First-principles data

| Formula | Symmetry | Case | Theory | Result |
|---|---|---|---|---|
| lanthanum zinc telluride La5Zn2Te | No. 140 | neutral Te self-interstitial, 32-atom cell, from the pure elements | PET-OMat-S (machine-learned potential) | ΔE_f -1.34 eV |
| Y6Zn3SiGe2 | C2/m | - | PBEsol | D(E) averaged from about 0.4 eV below to about 0.4 eV above E_F 0.527 states/eV per atom; highest zone-center phonon frequency of the computed cell 268.0 cm^-1; E_mix (ref. Y2ZnSi and Y2ZnGe, both P4/mmm) 0.116 meV/atom |